Computed values

| crystal | space group | method | magnetic moment [μB per atom] |
|---|---|---|---|
| GeSbTe | P-3m1, no. 164 | r²SCAN+rVV10 | 0.0 |
| Os₂BaB₂ | I4/mmm, no. 139 | r²SCAN+rVV10 | 0.0 |
| Rh₆ZrSi₄ | P-6m2, no. 187 | r²SCAN | 0.0 |
| Bi₄Ac₃Ra | Pm-3m, no. 221 | r²SCAN+rVV10 | 0.0 |
| Ta₂Se | P4/nmm, no. 129 | r²SCAN+rVV10 | 0.0 |
| Ca2MgGa2N4 | Cm | r²SCAN | 0.0 |
| AlZn₂AgO₄ | I-42m, no. 121 | r²SCAN | 0.0 |
| K3TeF | Pm-3m | r²SCAN | 0.0 |
| Hf₃SiN | Cmcm, no. 63 | r²SCAN | 0.0 |
| MoRa₂O₅ | Pna2₁, no. 33 | r²SCAN | 0.0 |
| ZnMoO₄·H₂O | P-1, no. 2 | GGA-PBEsol | 0.0 |
| Al₂GaV | I4/mmm, no. 139 | r²SCAN | 0.0 |
| Se₂Cl₂ | Pcca, no. 54 | r²SCAN+D4 | 0.0 |
| MoInS₂ | P-6m2, no. 187 | r²SCAN+rVV10 | 0.0 |
| PdLi₂H₃ | R-3m, no. 166 | r²SCAN | 0.0 |
| Pt₂BaGe₂ | P4/nmm, no. 129 | r²SCAN | 0.0 |
| Tl2HfCl6 | Fm-3m | r²SCAN | 0.0 |
| NaSc(SeO3)2 | Pnma | r²SCAN | 0.0 |
| Na2BeSi2O6 | I-42m | r²SCAN | 0.0 |
| Tl₂I₃Br | C2/m, no. 12 | r²SCAN+rVV10 | 0.0 |
| B2 BePd | - | r²SCAN+rVV10 | 0.0 |
| Mg(SCN)2 | P21/c | r²SCAN | 0.0 |
| IrTi₂B₂ | Cmmm, no. 65 | r²SCAN | 0.0 |
| GaSbO₄ | P2/c, no. 13 | HSE06 | 0.0 |